Calculated properties

NbRu3, slab cut parallel to the (0001) plane, around 9 Å in thickness by mTASK => density of states within about 0.2 eV of the Fermi level 0.823 states/eV per atom
ZnVO3 (#63), (010) slab, slab thickness = 15.2 Å by hybrid DFT (HSE06) => mean distance to the nearest neighbour 1.807 Å, distance between the film's outermost nuclei 14.82 Å, shortest distance between two atoms 1.569 Å